First-principles data

crystal & symmetry & case & method & remark & surface energy per unit area [J/m^2] \\
\hline
Ga$_6$AgCu$_6$ & Immm, no. 71 & (031) slab & r²SCAN & - & 0.95 \\
NbYCa$_2$O$_6$ & P2$_1$/c, no. 14 & (11$\bar{1}$) slab & r²SCAN & - & 1.24 \\
CuNi$_6$Zr$_2$ & C2/m, no. 12 & (001) slab, NSP calculation & r²SCAN & - & 2.22 \\
magnesium indium sulfide (MgIn$_2$S$_4$) & P4$_1$22, no. 91 & (211) slab & r²SCAN & - & 0.57 \\
AlInCs$_2$F$_6$ & Fm$\bar{3}$m, no. 225 & (111) slab & r²SCAN & perhaps lowered by a distortion & 0.47 \\
In$_3$Sr$_4$Li & R$\bar{3}$m, no. 166 & (01$\bar{1}$5) slab & r2SCAN+rVV10 & - & 0.69 \\
GaPrTe$_2$ & P2$_1$/m, no. 11 & (101) slab & r2SCAN+rVV10 & - & 0.60 \\
Hf$_4$ON & P2$_1$/c, no. 14 & (21$\bar{1}$) slab & r²SCAN & - & 2.18 \\
YBC & C2/m, no. 12 & (11$\bar{1}$) slab & r²SCAN & - & 1.00 \\
Tm4NiHg & F-43m & (100) surface, no spin & r²SCAN & - & 1.29 \\
BiLaCaSrO$_6$ & Pc, no. 7 & (001) slab & r²SCAN & may be polar & 1.25 \\
Cd$_3$AsCl$_3$ & Pnma, no. 62 & (010) slab & r2SCAN+rVV10 & perhaps lowered by a distortion & 0.44 \\
Ir2Ge3 & R-3c & (01-12) surface & r²SCAN & - & 1.10 \\
TmCsS$_2$ & R$\bar{3}$m, no. 166 & (10$\bar{1}$7) slab & r2SCAN+rVV10 & - & 0.55 \\
Sc$_5$Se$_4$ & I4/m, no. 87 & (100) slab & r²SCAN & - & 0.70 \\
SnRh$_2$Ba$_2$ & C2/c, no. 15 & (11$\bar{1}$) slab & r2SCAN+rVV10 & - & 0.75 \\
In$_5$ZnHo & P4/mmm, no. 123 & (111) slab & r2SCAN+rVV10 & - & 0.73 \\
ZnHgMg$_2$S$_4$ & I$\bar{4}$2m, no. 121 & (001) slab & r2SCAN+rVV10 & - & 0.80 \\
Mg4CdSe5 & R3m & (11-20) surface & r2SCAN+rVV10 & - & 0.60 \\
LiTi3O6 & C2/c & (023) surface & r²SCAN & - & 0.98 \\
BiNbTi$_2$ & P4$_2$/mmc, no. 131 & (111) slab & r²SCAN & - & 1.48 \\
ZnBaCl$_4$ & Pbcn, no. 60 & (101) slab & r2SCAN+rVV10 & - & 0.31 \\
Pd$_3$Li$_2$B & P4$_3$32, no. 212 & (111) slab & r²SCAN & - & 1.29 \\
chalcopyrite LiInSe2 & I-42d & (110) surface & r2SCAN+rVV10 & - & 0.56 \\